formula & space group & case & method & result \\
\hline
CoPt3 & Pmmm, no. 47 & Zn(Pt) defect (next to 4 Co and 8 Pt), doped with 8.33% zinc & GGA-PBEsol & electronic density of states near the Fermi level (within about 0.4 eV) 1.158 states/eV per atom; spin polarization near EF -33.80 %; total magnetization of the cell 10.82 μB; maximum atom-resolved spin moment 1.934 μB \\
Au3Cu2Zn3 & P-62m, no. 189 & Pd(Au) defect, 1 in every 9 substituted & GGA-PBEsol & electronic density of states near the Fermi level (within about 0.4 eV) 0.311 states/eV per atom \\
TiTaPtAl3 & Amm2, no. 38 & Au(Pt) defect, 1 in every 6 substituted & WC & electronic density of states near the Fermi level (within about 0.4 eV) 0.466 states/eV per atom \\
Mg5La6Ag & Cmmm & neutral Ag-on-La antisite (14-fold site), 36-atom cell & r²SCAN & electronic density of states near the Fermi level (within about 0.4 eV) 0.995 states/eV per atom \\
NbSnS2Se2 & P-3m1, no. 164 & Al(Sn) defect, 1 in every 4 substituted & DFT-LDA & electronic density of states near the Fermi level (within about 0.4 eV) 0.363 states/eV per atom \\
VMoIr6 & P-6m2, no. 187 & Vac(Ir)[0] defect (site 2 of 2), periodic cell with 24 atoms & GGA-PBEsol & electronic density of states near the Fermi level (within about 0.4 eV) 0.581 states/eV per atom \\
SrPdGe3 & Fmm2, no. 42 & - & MS-PBEl & electronic density of states near the Fermi level (within about 0.4 eV) 0.334 states/eV per atom \\
CrB-type NiB & - & Ge(Ni) defect, 1 in every 12 substituted & AM05 & electronic density of states near the Fermi level (within about 0.4 eV) 0.429 states/eV per atom \\